Ru2Ta (space group I4/mmm) by DFT-HSE06 → calculated bandgap energy 0.00 eV